First-principles data

At the PET-OMAD-S (machine-learned potential) level, the HfZr2N3(10-10) surface [P-3m1] (t_film = 5.5 Å) shows a γ_surf of 2.85 J/m². According to optB86b-vdW, the (110) surface of Ru [Fm-3m] (6.7 Å film) (remark: doubtful: it includes the strain energy of another functional's geometry) has a γ_surf of 3.28 J/m². At the LDA level, the MnFe2Ni3(001) surface [P2/m] (t_film = 6.1 Å) (remark: doubtful: it includes the strain energy of another functional's geometry) shows a γ_surf of 2.77 J/m². According to rSCAN, the TiTaSi4(010) surface [P21/m] (t_film = 7.2 Å) (remark: doubtful: it includes the strain energy of another functional's geometry) has a γ_surf of 1.49 J/m². According to MACE-MPA-0 (machine-learned potential), the (100) surface of Li2Sr2CTe [Pmn21] (6.2 Å film) has a γ_surf of 0.15 J/m². At the PET-OMat-S (machine-learned potential) level, the L12 Ni3Pt(111) surface [Pm-3m] (t_film = 4.2 Å) shows a γ_surf of 1.81 J/m². According to PBEsol, the Ti2NbN3(10-10) surface [P-3m1] (t_film = 5.2 Å) has a γ_surf of 2.81 J/m². At the PBEsol level, the Tl(11-20) surface [P63/mmc] (t_film = 8.6 Å) shows a γ_surf of 0.40 J/m². Experiment gives Tl (phase not stated) a mean surface energy of 0.56 J/m² (553 K). According to LDA, the (010) surface of CoNiGeSi [Pmc21] (5.8 Å film) (remark: doubtful: it includes the strain energy of another functional's geometry) has a γ_surf of 2.37 J/m². At the PET-MAD-S 1.6 (machine-learned potential) level, the MnNi2Ge2(001) surface [Cmcm] (t_film = 9.6 Å) (remark: doubtful) shows a γ_surf of 0.81 J/m². At the r2SCAN level, the (110) surface of Si2N2O [Cmc21] (18.8 Å film) shows a γ_surf of 2.03 J/m². According to r2SCAN, the AuCuSn2(010) surface [Imm2] (t_film = 16.0 Å) (remark: doubtful: it includes the strain energy of another functional's geometry) has a γ_surf of 1.05 J/m². At the r2SCAN level, the NiAg(11-20) surface [P-6m2] (t_film = 6.7 Å) shows a γ_surf of 1.14 J/m². At the LDA level, the Ga3SbS4(100) surface [I4/mmm] (t_film = 11.0 Å) (remark: doubtful: it includes the strain energy of another functional's geometry) shows a γ_surf of 0.36 J/m². According to MEAM (force field), the B1 NbC(110) surface (t_film = 6.3 Å) has a γ_surf of 2.58 J/m². As measured, NbC (Fm-3m) has a mean surface energy of 2.35 J/m². At the PBE+D3(BJ) level, the corundum-type In2O3(0001) surface [R-3c] (t_film = 4.9 Å) shows a γ_surf of 1.36 J/m². According to r2SCAN, the (100) surface of Zn5S4Te [I-4m2] (3.9 Å film) (remark: doubtful: the cells may differ in a second way, such as a distortion that only some of them made, so their differences needn't come from the stated change) has a γ_surf of 0.36 J/m². At the r2SCAN level, the (110) surface of PdSn4 [Ccce] (8.4 Å film) (remark: doubtful: it includes the strain energy of another functional's geometry) shows a γ_surf of 0.52 J/m². According to PBEsol, the MgCdSSe(11-20) surface [P3m1] (t_film = 8.3 Å) has a γ_surf of 0.42 J/m². At the PBE level, the (010) surface of Ge2N2O [Cmc21] (5.8 Å film) (remark: doubtful: it includes the strain energy of another functional's geometry) shows a γ_surf of 1.44 J/m². According to PBE, the Pd2InSb(100) surface [Pmma] (t_film = 7.9 Å) has a γ_surf of 0.50 J/m². According to PET-OMat-S (machine-learned potential), the ZnTe(110) surface (t_film = 6.6 Å) has a γ_surf of 0.25 J/m². Measurements on it find a surface energy of 0.56 J/m² ((110) face, fracture energy, fracture experiments). At the PBE level, the BaYbPBr(11-20) surface [R3m] (t_film = 4.4 Å) shows a γ_surf of 0.48 J/m². At the PBEsol level, the MnAl(110) surface [P4/mmm] (t_film = 15.5 Å) shows a γ_surf of 2.20 J/m².